Simulation summary

1. wurtzite aluminum phosphide(11-20) surface, d_slab = 7.8 Å: HSE06 hybrid DFT electron affinity χ 3.68 eV
2. alumina(11-20) surface in R-3, d_slab = 9.6 Å: DFT (PBEsol) electron affinity χ 3.63 eV; vs expt.: Al2O3 (phase not stated): electron affinity = 1.92 eV
3. GaAl4P5(100) surface in Imm2, d_slab = 7.7 Å: DFT (PBEsol) electron affinity χ 4.39 eV
4. In3PAsSb(11-20) surface in P3m1, d_slab = 4.4 Å: HSEsol electron affinity χ 3.53 eV